Calculated properties

r2SCAN run on LiAg2 (P-3m1), (0001)-oriented surface, 13.7 Å slab (remark: doubtful: it includes the strain energy of another functional's geometry) finished: surface energy = 0.75 J/m²
PBE run on Sn2GeSi5 (Pm), aluminum incorporated on the germanium sublattice, 1 of 4 replaced finished: computed widest gap near the Fermi level = 0.255 eV, computed gap between filled and empty levels = 0.000 eV
r²SCAN+rVV10 run on Mg4H2O5 (P-3m1), two-dimensional structure, 2-layer stack finished: hole mass (harmonic mean over directions) = 0.798 m_e
PBEsol run on InN (F-43m), (110) surface, 10.6 Å film finished: computed band gap = 0.41 eV [experimental value: bulk InN (zincblende, F-43m): band gap = 0.61 eV (direct)]